Formula; Symmetry; Case; Functional; Remark; Result
Tl3CO3F; P63/m; Hg substituting for Tl, 1 in 12; WC; doubtful; "net spin magnetisation per cell 0.497 Bohr magnetons; maximum spin magnetic moment on a single atom 0.124 Bohr magnetons"
Rb5H3Cl2; C2/m, #12; neutral chlorine monovacancy, 30-atom host supercell; DFT (LDA); doubtful: the moment doesn't fit the electron count, so bands are partly filled on this k-mesh; "net spin magnetisation per cell 0.753 Bohr magnetons; maximum spin magnetic moment on a single atom 0.152 Bohr magnetons"
AlGa6P3As4; Cm, #8; titanium atom occupying a gallium lattice site (site 3 of 6), 1 out of 18; DFT-HSE06; -; "net spin magnetisation per cell 1 Bohr magnetons; maximum spin magnetic moment on a single atom 0.861 Bohr magnetons"
Ba2CaSeO6; Fm-3m; Sb substituting for Ca, 1 in 4; r2SCAN+rVV10; doubtful: the moment doesn't fit the electron count, so bands are partly filled on this k-mesh; "net spin magnetisation per cell 0.558 Bohr magnetons; maximum spin magnetic moment on a single atom 0.036 Bohr magnetons"
Al2Ga4N3P3; P2, #3; neutral aluminum monovacancy (site 2 of 2), 24-atom host supercell; DFT-PBEsol; doubtful; "net spin magnetisation per cell 0.172 Bohr magnetons; maximum spin magnetic moment on a single atom 0.024 Bohr magnetons"
Sc3MnAl3Si2; P31m; neutral Sc vacancy, 27-atom cell; r2SCAN+rVV10; "not the ground state; doubtful"; net spin magnetisation per cell 6.811 Bohr magnetons
LiCaAs (lithium calcium arsenide); P4/nmm, #129; neutral calcium-on-lithium antisite, 24-atom host supercell; DFT-PBEsol; doubtful: the moment doesn't fit the electron count, so bands are partly filled on this k-mesh; "net spin magnetisation per cell 0.701 Bohr magnetons; maximum spin magnetic moment on a single atom 0.043 Bohr magnetons"
thortveitite (Sc2Si2O7); C2/m; Pd substituting for Sc, 16.7% Pd; DFT-r2SCAN; -; "net spin magnetisation per cell 1 Bohr magnetons; maximum spin magnetic moment on a single atom 0.647 Bohr magnetons"
Mo2KO2Cl7; C2/c, #15; fluorine atom occupying a chlorine lattice site (site 4 of 4), 1 out of 14; DFT-PBEsol; -; "net spin magnetisation per cell 4 Bohr magnetons; maximum spin magnetic moment on a single atom 0.444 Bohr magnetons"
GaAl5N6 (gallium aluminum nitride); Amm2, #38; neutral aluminum monovacancy (site 3 of 5), 48-atom host supercell; DFT (LDA); doubtful: the moment doesn't fit the electron count, so bands are partly filled on this k-mesh; "net spin magnetisation per cell 2.383 Bohr magnetons; maximum spin magnetic moment on a single atom 0.393 Bohr magnetons"
Fr2Te3 (francium telluride); Cc, #9; arsenic atom occupying a tellurium lattice site (5-fold site), 1 out of 18; DFT-r2SCAN; -; "net spin magnetisation per cell 1 Bohr magnetons; maximum spin magnetic moment on a single atom 0.264 Bohr magnetons"
MgAl10O16 (magnesium aluminum oxide); R3m, #160; hydrogen atom occupying an oxygen lattice site (site 1 of 8), 1 out of 16; HLE17; -; "net spin magnetisation per cell 1 Bohr magnetons; maximum spin magnetic moment on a single atom 0.279 Bohr magnetons"
RbCaCl3; R3c; neutral Ca-on-Rb antisite, 40-atom cell; DFT-PBEsol; doubtful: the moment doesn't fit the electron count, so bands are partly filled on this k-mesh; "net spin magnetisation per cell 0.750 Bohr magnetons; maximum spin magnetic moment on a single atom 0.137 Bohr magnetons"
Cs3KCl4 (cesium potassium chloride); Cmmm, #65; neutral cesium monovacancy (site 1 of 2), 32-atom host supercell; DFT (LDA); doubtful: the moment doesn't fit the electron count, so bands are partly filled on this k-mesh; "net spin magnetisation per cell 0.643 Bohr magnetons; maximum spin magnetic moment on a single atom 0.097 Bohr magnetons"
Fe2BaP2O8; R-3, #148; germanium atom occupying a phosphorus lattice site, 1 out of 8; r2SCAN+rVV10; -; net spin magnetisation per cell 33 Bohr magnetons
H3CuZnO3Cl; P21/m, #11; neutral hydrogen monovacancy (site 1 of 2), 36-atom host supercell; DFT-r2SCAN; -; "net spin magnetisation per cell 3 Bohr magnetons; maximum spin magnetic moment on a single atom 0.691 Bohr magnetons"
BiSrAsO5; P-1, #2; neutral arsenic monovacancy, 32-atom host supercell; DFT-PBEsol; -; "net spin magnetisation per cell 1 Bohr magnetons; maximum spin magnetic moment on a single atom 0.295 Bohr magnetons"
Cr4SbSe8; R-3m, #166; chlorine atom occupying a selenium lattice site (3-fold site), 1 out of 16; DFT-HSE06; -; "net spin magnetisation per cell 23.16 Bohr magnetons; maximum spin magnetic moment on a single atom 3.213 Bohr magnetons"
BaSr2MoN4 (barium strontium molybdenum nitride); Pmn21, #31; oxygen atom occupying a nitrogen lattice site (site 1 of 3), 1 out of 16; DFT-r2SCAN; -; "net spin magnetisation per cell 1 Bohr magnetons; maximum spin magnetic moment on a single atom 0.277 Bohr magnetons"
trirutile VTa2O6; -; zirconium atom occupying a tantalum lattice site, 1 out of 8; OFR2; not the ground state; "net spin magnetisation per cell 11 Bohr magnetons; maximum spin magnetic moment on a single atom 2.251 Bohr magnetons"
stannite ZnCu2SiS4; -; indium atom occupying a zinc lattice site, 1 out of 4; DD-RSH-CAM; doubtful; "net spin magnetisation per cell 0.500 Bohr magnetons; maximum spin magnetic moment on a single atom 0.172 Bohr magnetons"
Ag2RuBr6 (silver ruthenium bromide); -; neutral silver monovacancy in a sheet, 36-atom host supercell; DFT-PBEsol; -; "net spin magnetisation per cell 9 Bohr magnetons; maximum spin magnetic moment on a single atom 1.104 Bohr magnetons"
Sr2CrNbO6 (strontium chromium niobium oxide); C2/m, #12; fluorine atom occupying an oxygen lattice site (5-fold site), 1 out of 18; DFT-PBEsol; not the ground state; "net spin magnetisation per cell 8 Bohr magnetons; maximum spin magnetic moment on a single atom 2.221 Bohr magnetons"
Bi2KSbO6; R3, #146; neutral potassium monovacancy, 40-atom host supercell; DFT-r2SCAN; -; "net spin magnetisation per cell 1 Bohr magnetons; maximum spin magnetic moment on a single atom 0.136 Bohr magnetons"
CsCaMnCl6 (cesium calcium manganese chloride); C2, #5; selenium atom occupying a chlorine lattice site (site 1 of 3), 1 out of 18; DFT-r2SCAN; -; "net spin magnetisation per cell 11 Bohr magnetons; maximum spin magnetic moment on a single atom 4.175 Bohr magnetons"
Ta2BaAs2O11; R-3m, #166; germanium atom occupying an arsenic lattice site, Ge doping level: 25%; DFT-r2SCAN; -; net spin magnetisation per cell 1 Bohr magnetons
Fr2NaRhF6 (francium sodium rhodium fluoride); Fm-3m, #225; lead atom occupying a sodium lattice site, 1 out of 4; vdW-DF2; -; "net spin magnetisation per cell 0.999 Bohr magnetons; maximum spin magnetic moment on a single atom 0.270 Bohr magnetons"
BeO; P42/mnm; Au substituting for Be, 1 in 32; DFT-r2SCAN; -; "net spin magnetisation per cell 1 Bohr magnetons; maximum spin magnetic moment on a single atom 0.452 Bohr magnetons"
Ag2HPO4; P3112, #151; platinum atom occupying a silver lattice site (5-fold site), 1 out of 6; MGGAC; -; "net spin magnetisation per cell 0.999 Bohr magnetons; maximum spin magnetic moment on a single atom 0.457 Bohr magnetons"
Ru-Ni compound RuNi8; I4/mmm, #139; neutral ruthenium-on-nickel antisite (next to 11 Ni and 1 Ru), 27-atom host supercell; DFT (LDA); doubtful; net spin magnetisation per cell 12.56 Bohr magnetons
Ag3NaK2C6N6; P-31m, #162; boron atom occupying a carbon lattice site, 1 out of 12; r2SCAN+rVV10; doubtful: it relaxed to a cell whose proportions differ from the given one's by over 8%; "net spin magnetisation per cell 0.999 Bohr magnetons; maximum spin magnetic moment on a single atom 0.092 Bohr magnetons"
Lu2S2Te; Immm, #71; phosphorus atom occupying a sulfur lattice site, 1 out of 10; DFT-r2SCAN; -; "net spin magnetisation per cell 1 Bohr magnetons; maximum spin magnetic moment on a single atom 0.414 Bohr magnetons"